Ga2AlBAs4 (11-20) surface (P3m1), slab thickness = 9.6 Å by DFT (r2SCAN) -> ionisation energy 5.2 eV
CdHgS2 (11-20) surface (P3m1), slab thickness = 4.2 Å by DFT-PBE -> ionisation energy 5.9 eV